Simulation summary

1. BaS2Sn (space group Pm): r²SCAN+rVV10 rms displacement at 298 K (Ba, a) 0.099 Å, rms displacement at 298 K (Ba, b) 0.094 Å, rms displacement at 298 K (Ba, c) 0.110 Å, rms displacement at 298 K (Sn, a) 0.128 Å, rms displacement at 298 K (Sn, b) 0.116 Å, rms displacement at 298 K (Sn, c) 0.104 Å